Within HSE06-D3(BJ)//r²SCAN+rVV10 with a ωB97M-V cluster correction, the etch step (*Si)(*SiH)2SiF + H2O(g) → (*SiH)2SiF(OH) + *SiH (H2O breaking the Si-Si back bond) on H-Si(110) surface with each top Si atom singly terminated (1.25 nm² cell) (remark: not checked against measurements) is found to have a pre-reaction adsorption energy (negative = favorable) of -0.20 eV and a ΔE (separated reactants → product) of -0.61 eV.
Within rev-vdW-DF2//r²SCAN+rVV10, the reaction La-O-H* + HfCl4 → La-O-HfCl3* + HCl (next cycle's ligand exchange; following O-H* + LaCp3 → O-La(C5H5)2* + CpH and then O-La(C5H5)2* + H2O → O-La(C5H5)(OH)* + CpH and then O-La(C5H5)(OH)* + H2O → O-La(OH)2* + CpH; the grafted La is bonded to two O and two OH of the surface) on α-cristobalite SiO2(101) with 4.9 single Si-OH groups per nm² (1.63 nm² cell) (remark: not checked against measurements; the reference surface relaxed to a lower form) is found to have an adsorption energy prior to reaction, negative for binding of -2.28 eV and an E(separated products, best site found) − E(separated reactants) of -0.50 eV.